DFT results

- LaSc5Al4 in P4/mmm, tetragonal, (110) surface plane, 9.5 Å film: r2SCAN+SOC density of states within about 0.2 eV of the Fermi level 0.809 states/eV per atom
- ordered BiSbSe1.5Te1.5, neutral Sb_Te (6-fold site) in a sheet, 20-atom cell: DFT (LDA) (remark: doubtful) work function 5.38 eV
- ordered Cd0.2Zn0.8Se0.8Te0.2 in Imm2, orthorhombic: Stillinger-Weber (force field) (remark: without LO-TO splitting) highest zone-center phonon 328 cm-1
- Ag2CdSiS3Te in Cm, monoclinic, (010) surface plane, 15.7 Å film: TM ionization potential 5.69 eV
- GaAl2B2N5 in Imm2, orthorhombic: PET-MAD-S 1.6 (machine-learned potential) formation energy -1.08 eV/atom
- Au2Ga5 in C2/c, monoclinic, (001) surface plane, 4.9 Å film: DFT (PBEsol) (remark: doubtful) density of states within about 0.2 eV of the Fermi level 0.430 states/eV per atom
- VRh3 in P63/mmc, hexagonal, (0001) surface plane, 8.5 Å film: DFT (PBEsol) work function 5.17 eV
- Hf2VN3 in P-3m1, (10-10) surface, 8.1 Å film: DFT (r2SCAN) (remark: doubtful) mean distance to the nearest neighbour 2.050 Å, distance between the film's outermost nuclei 7.005 Å, shortest distance between two atoms 1.851 Å
- Ge11C in C2, monoclinic, (100) surface plane, 8.1 Å film: DFT (r2SCAN) mean distance to the nearest neighbour 2.321 Å, distance between the film's outermost nuclei 6.650 Å, shortest distance between two atoms 1.998 Å
- In2GaAs2Sb in C2/m, monoclinic: PET-OMAD-S (machine-learned potential) volume 22.8 Å³/atom
- Ni3CuAl2 in Cmmm: DFT (PBEsol) density of states within about 0.4 eV of the Fermi level 0.471 states/eV per atom
- AuGaTe2 in Ibam, orthorhombic, 2D sheet, 1 layer: r2SCAN+D3(BJ) mean distance to the nearest neighbour 2.600 Å, height between the outermost atoms 3.034 Å, lattice constant a 6.578 Å, lattice constant b 7.017 Å
- YScAl2N4 in R3m, rhombohedral, Pb_Y, 1 in 4: hybrid DFT (HSE06) (remark: doubtful: a hybrid seldom loses a moment, so this one has probably kept a false state from its start) theoretical widest gap near the Fermi level 0.821 eV, theoretical gap between filled and empty levels 0.000 eV, net spin moment of the cell 0.000 μB, largest spin moment on one atom 0.000 μB
- MgCu5 in P6/mmm, hexagonal, Zn_Mg, 1 in 6: SevenNet-0 (machine-learned potential) substitution energy 0.81 eV
- B3Sb2As in P3m1: mBJ theoretical widest gap near the Fermi level 1.141 eV, theoretical gap between filled and empty levels 1.141 eV
- ZrSnS4 in Imma, orthorhombic, (110) surface plane, 7.7 Å film: DFT (LDA) ionization potential 6.40 eV